First-principles data

With r2SCAN meta-GGA, we obtain for an In-on-Ga substitution in Ga2Te5 (space group I4/m) (1 out of 8) a lattice constant a of 8.168 Å, a lattice constant c of 6.984 Å, a mean distance from the doped site to its 4 nearest neighbours of 2.808 Å and a change in volume per atom of 1.350 %.

Calculations on a Co-on-Ni substitution in L10 PtNi (space group P4/mmm) (1 out of 16) with DFT (PBEsol) yield a lattice constant a of 2.678 Å, a lattice constant c of 3.582 Å, a mean distance from the doped site to its 12 nearest neighbours of 2.625 Å and a change in volume per atom of 0.091 %.

With r2SCAN meta-GGA, we obtain for a P-on-O substitution in Sr2OBr2 (space group Ibam) (1 out of 6) a lattice constant a of 7.289 Å, a lattice constant b of 11.89 Å, a lattice constant c of 6.767 Å, a mean distance from the doped site to its 4 nearest neighbours of 2.934 Å and a change in volume per atom of 6.640 %.

With r2SCAN meta-GGA, we obtain for an Au-on-Cd substitution (site 1 of 2) in Cd3BeTe4 (space group I-42m) (1 out of 15) a lattice constant a of 6.342 Å, a lattice constant c of 12.45 Å, a mean distance from the doped site to its 4 nearest neighbours of 2.760 Å and a change in volume per atom of -0.828 %.

With DFT (PBEsol), we obtain for V substituting for Si (site 4 of 4) in SiO2 (space group C2) (25% V) a lattice constant a of 8.005 Å, a lattice constant b of 12.21 Å, a lattice constant c of 5.005 Å, a mean distance from the doped site to its 4 nearest neighbours of 1.776 Å and a change in volume per atom of 7.781 %.

With r2SCAN meta-GGA, we obtain for a S-on-N substitution (site 2 of 4) in In2NP (space group P3m1) (1 out of 12) a lattice constant a of 3.887 Å, a lattice constant c of 25.40 Å, a mean distance from the doped site to its 4 nearest neighbours of 2.642 Å and a change in volume per atom of 2.103 %.

With r2SCAN meta-GGA, we obtain for Hf3N (space group R-3c) a lattice constant a of 5.561 Å, a lattice constant c of 15.54 Å, a density of 13.16 g/cm³, a mean distance to the nearest neighbour of 2.235 Å and a shortest distance between two atoms of 2.235 Å.

With r2SCAN meta-GGA, we obtain for a Hg-on-Al substitution (site 1 of 2) in ordered Ga0.25Al0.75As (space group I-42m) (1 out of 12) a lattice constant a of 5.671 Å, a lattice constant c of 11.50 Å, a mean distance from the doped site to its 4 nearest neighbours of 2.622 Å and a change in volume per atom of 1.194 %.

Calculations on Ni3Pt5Si8 (space group Pm) with r2SCAN meta-GGA yield a lattice constant a of 5.427 Å, a lattice constant b of 3.505 Å and a lattice constant c of 11.70 Å.

With HSE06 hybrid DFT, we obtain for CdFr2Te2 (space group Ibam) a lattice constant a of 8.142 Å, a lattice constant b of 15.73 Å and a lattice constant c of 7.550 Å.

Calculations on a Cu-on-Pt substitution (site 2 of 2) in NiPt3Fe4 (space group P4/mmm) (x_Cu = 16.7%) with r2SCAN meta-GGA (remark: doubtful: the k-mesh, or the interpolation on it, may be too coarse) yield a lattice constant a of 2.662 Å and a lattice constant c of 14.72 Å.

With r2SCAN meta-GGA, we obtain for a Sn-on-Si substitution (site 5 of 8) in Ge3Si8C (space group P3m1) (1 out of 32) a lattice constant a of 3.797 Å, a lattice constant c of 18.67 Å, a mean distance from the doped site to its 4 nearest neighbours of 2.513 Å and a change in volume per atom of 1.354 %.